{"formula": "RuRhZnSn", "sg": "F4̄3m", "case": "(110)-oriented surface, 4.4 Å slab", "xc": "GGA-PBEsol", "γ_surf [J/m2]": 1.83}
{"formula": "Ta3Au", "sg": "P4/mmm", "case": "(110) surface, 4.8 Å film", "xc": "r²SCAN", "γ_surf [J/m2]": 2.16}
{"formula": "BaSrSi", "sg": "Pnma", "case": "(100)-oriented surface, 16.8 Å slab", "xc": "r²SCAN+SOC", "remark": "doubtful: it includes the strain energy of another functional's geometry", "γ_surf [J/m2]": 0.54}
{"formula": "MgYAl", "sg": "P6̄2m", "case": "(101̄0)-oriented surface, 19.0 Å slab", "xc": "HSE", "remark": "doubtful: it includes the strain energy of another functional's geometry", "γ_surf [J/m2]": 1.45}
{"formula": "ZrTa2NbN4", "sg": "P-6m2", "case": "(11-20) surface, 4.5 Å film", "xc": "GGA-PBEsol", "γ_surf [J/m2]": 2.74}
{"formula": "Ti4NbGa3", "sg": "I4/mcm", "case": "(101) surface, 6.7 Å film", "xc": "r²SCAN", "remark": "doubtful", "γ_surf [J/m2]": 1.98}
{"formula": "V₃Au₂", "sg": "I4/mmm", "case": "(110)-oriented surface, 8.6 Å slab", "xc": "TM", "remark": "doubtful: it includes the strain energy of another functional's geometry", "γ_surf [J/m2]": 2.19}
{"formula": "TaW₄Mo", "sg": "P2₁/m", "case": "(010)-oriented surface, 8.9 Å slab", "xc": "HSE", "remark": "doubtful: it includes the strain energy of another functional's geometry", "γ_surf [J/m2]": 3.57}